formula; space group; system; method; result; observed
Ra2SiO4; Pnma; -; r²SCAN; "crystal density 7.52 g/cm³; signed distance to the hull of all other phases (positive above) -86 meV per atom; cohesive energy (E_coh) 5.87 eV atom⁻¹"; -
AgScIr2O6; C2/m; -; r²SCAN; "crystal density 8.88 g/cm³; signed distance to the hull of all other phases (positive above) 49 meV per atom; cohesive energy (E_coh) 5.34 eV atom⁻¹; density of states at the Fermi energy 0.33 per eV per atom"; -
LaVO4; P6_222; -; r²SCAN; "crystal density 3.93 g/cm³; cohesive energy (E_coh) 6.55 eV atom⁻¹"; -
CuSn3As5; P2_1/m; -; r²SCAN+rVV10; "crystal density 6.59 g/cm³; signed distance to the hull of all other phases (positive above) 41 meV per atom; cohesive energy (E_coh) 3.36 eV atom⁻¹; density of states at the Fermi energy 0.23 per eV per atom"; -
Ti7Ru6Os3Sb4; R-3m; -; r²SCAN; "crystal density 10.27 g/cm³; signed distance to the hull of all other phases (positive above) 25 meV per atom; cohesive energy (E_coh) 5.92 eV atom⁻¹"; -
NbC; P6_3/mmc; non-spin-polarized; r²SCAN; "crystal density 7.77 g/cm³; cohesive energy (E_coh) 7.65 eV atom⁻¹; density of states at the Fermi energy 0.241 per eV per atom"; "NbC (NaCl type, Fm-3m): cohesive energy 8.31 eV per atom; NbC (cubic, Fm-3m): density 7.82 g/cm³ (theoretical (fully dense))"
K4ZnTe3; Pmc2_1; non-spin-polarized; r²SCAN; "crystal density 3.25 g/cm³; cohesive energy (E_coh) 2.54 eV atom⁻¹"; -
MgCdSi; Pnma; -; r²SCAN; "crystal density 4.58 g/cm³; signed distance to the hull of all other phases (positive above) 162 meV per atom; cohesive energy (E_coh) 2.42 eV atom⁻¹; density of states at the Fermi energy 0.17 per eV per atom"; -
Pt2TeSe4; P31m; -; r²SCAN+rVV10; "crystal density 8.81 g/cm³; signed distance to the hull of all other phases (positive above) 20 meV per atom; cohesive energy (E_coh) 4.01 eV atom⁻¹; density of states at the Fermi energy 0.17 per eV per atom"; -
BiRuTaO7; P21; -; r²SCAN+rVV10; "crystal density 7.83 g/cm³; signed distance to the hull of all other phases (positive above) 63 meV per atom; cohesive energy (E_coh) 5.55 eV atom⁻¹; density of states at the Fermi energy 0.13 per eV per atom"; -
LiMnOs3; P-3m1; -; r²SCAN; "crystal density 14.31 g/cm³; cohesive energy (E_coh) 5.80 eV atom⁻¹; density of states at the Fermi energy 0.47 per eV per atom"; -
Na2Ni3Mn2Sn2O10; P-1; -; r²SCAN; "crystal density 5.76 g/cm³; signed distance to the hull of all other phases (positive above) 77 meV per atom; cohesive energy (E_coh) 4.66 eV atom⁻¹"; -